Calculated properties

When Ba2ZrTaO6 in P4/mmm is calculated with r2SCAN, the phonon resistivity ρ_ph perpendicular to c at T = 300 K is 20.80 uOhm cm, the phonon-limited electrical resistivity ρ_c at 300 K is 20.53 uOhm cm, the electron-phonon mass enhancement parameter λ is 0.239 and the average distance an electron travels between collisions at 300 K is 11.29 nm.

We ran PBEsol on rhombohedral Hf2CS in No. 166 (lattice parameters set to Hf2CSe values) and found that its phonon resistivity ρ_ph perpendicular to c at T = 300 K is 32.80 uOhm cm, its phonon-limited electrical resistivity ρ_c at 300 K is 306.5 uOhm cm, its electron-phonon mass enhancement parameter λ is 0.521 and its average distance an electron travels between collisions at 300 K is 6.065 nm.

When tetragonal Pt2ZnAl in No. 123 is calculated with r2SCAN, the phonon resistivity ρ_ph perpendicular to c at T = 300 K is 6.705 uOhm cm, the phonon-limited electrical resistivity ρ_c at 300 K is 4.255 uOhm cm, the electron-phonon mass enhancement parameter λ is 0.332 and the average distance an electron travels between collisions at 300 K is 27.02 nm.

When trigonal Ti3TaAl2C2 in No. 156 is calculated with PBEsol, the phonon resistivity ρ_ph perpendicular to c at T = 300 K is 15.82 uOhm cm, the phonon-limited electrical resistivity ρ_c at 300 K is 47.34 uOhm cm, the electron-phonon mass enhancement parameter λ is 0.187 and the average distance an electron travels between collisions at 300 K is 11.49 nm.